According to r2SCAN meta-GGA, CeRhAsN (space group P4/nmm) has a field gradient Vzz (Rh) of 1.56 ×10²¹ V/m², a field gradient's asymmetry (Rh) of 0.00, a field gradient Vzz (As) of -4.13 ×10²¹ V/m², a field gradient's asymmetry (As) of 0.00, a quadrupole coupling size (As) of 31.0 MHz and a highest NQR line (As) of 15.5 MHz.
At the r2SCAN+rVV10 level, CsPbScI6 (space group P312) shows an electron density of states mass of 19 m_e, an effective density of conduction states at 300 K of 2.1e+21 per cm³, a distance to the next conduction band of 0.00 eV, a hole mass of 6.6 m_e, a hole density of states mass of 8.4 m_e and an effective density of valence states at 300 K of 6.1e+20 per cm³.
According to r2SCAN meta-GGA, orthorhombic NdCo2In (space group Pmma, #51) has a density of 8.09 g/cm³.
According to r2SCAN+rVV10, monoclinic RbBeSbTe3 (space group P2_1/m, #11) has a mean Bader charge (Rb) of 0.79 e, a mean Bader charge (Be) of 1.53 e, a mean Bader charge (Sb) of 0.72 e and a mean Bader charge (Te) of -1.01 e.